{"compound": "Cl6Cs2SnSr", "space_group": "Fm-3m", "method": "r2SCAN+rVV10", "Sn–Cl nearest-neighbor distance [Å]": 2.78, "Sr–Cl nearest-neighbor distance [Å]": 2.81, "Cs–Cl nearest-neighbor distance [Å]": 3.95}
{"compound": "CN7Ta8", "space_group": "Fm-3m", "method": "DFT (r2SCAN)", "Ta–C nearest-neighbor distance [Å]": 2.14, "Ta–N nearest-neighbor distance [Å]": 2.20}
{"compound": "C16H20FeLiN", "space_group": "P-1", "method": "r2SCAN+rVV10", "C–H nearest-neighbor distance [Å]": 1.08, "smallest carbon–carbon separation d_min [Å]": 1.43, "C–N nearest-neighbor distance [Å]": 1.46, "Fe–C nearest-neighbor distance [Å]": 1.99, "Li–N nearest-neighbor distance [Å]": 2.06}
{"compound": "Ag2F5H2", "space_group": "C2/m", "method": "DFT (r2SCAN)", "H–F nearest-neighbor distance [Å]": 1.04, "Ag–F nearest-neighbor distance [Å]": 2.15}
{"compound": "Cl6LiSbSn", "space_group": "P312", "method": "r2SCAN+rVV10", "Li–Cl nearest-neighbor distance [Å]": 2.56, "Sb–Cl nearest-neighbor distance [Å]": 2.66, "Sn–Cl nearest-neighbor distance [Å]": 2.84}
{"compound": "Gd5Pt3", "space_group": "P6_3/mcm", "method": "DFT (r2SCAN)", "Gd–Pt nearest-neighbor distance [Å]": 2.91}
{"compound": "Ag2Ba2S2Se", "space_group": "C2/m", "method": "r2SCAN+rVV10", "Ag–S nearest-neighbor distance [Å]": 2.53, "Ag–Se nearest-neighbor distance [Å]": 2.70, "Ba–S nearest-neighbor distance [Å]": 3.09}
{"compound": "Cu2F9K3Na", "space_group": "P-3m1", "method": "DFT (r2SCAN)", "Cu–F nearest-neighbor distance [Å]": 1.90, "Na–F nearest-neighbor distance [Å]": 2.19, "K–F nearest-neighbor distance [Å]": 2.81}
{"compound": "Cu2PtZn", "space_group": "Pmmn", "method": "DFT (r2SCAN)", "smallest copper–copper separation d_min [Å]": 2.59, "Pt–Zn nearest-neighbor distance [Å]": 2.61}
{"compound": "NiO4V", "space_group": "Imma", "method": "r2SCAN+U", "V–O nearest-neighbor distance [Å]": 1.68, "Ni–O nearest-neighbor distance [Å]": 1.87}
{"compound": "S3ScTb", "space_group": "Pnma", "method": "DFT (r2SCAN)", "Sc–S nearest-neighbor distance [Å]": 2.53, "Tb–S nearest-neighbor distance [Å]": 2.74}
{"compound": "As4Ca3Cr3O16", "space_group": "P2_1/c", "method": "r2SCAN+U", "As–O nearest-neighbor distance [Å]": 1.65, "Cr–O nearest-neighbor distance [Å]": 1.99, "Ca–O nearest-neighbor distance [Å]": 2.29}